Compound & Space group & Theory & Result & expt. \\
\hline
SnSb$_2$O$_6$ & #146 & MACE-MPA-0+D3(BJ) (machine-learned potential) & V/N 15.0 Å³ per atom & - \\
scandium aluminate (ScAlO$_3$) & #140 & PBEsol & lattice constant a 5.108 Å; unit-cell edge length c 7.160 Å; ρ 4.265 g cm⁻³; mean NN distance 1.908 Å; shortest Al–neighbor distance in the first coordination shell 1.790 Å; distance from Al to its farthest first-shell neighbor 1.891 Å & ScAlO3 (perovskite, Pnma): density = 4.28 g/cm³ \\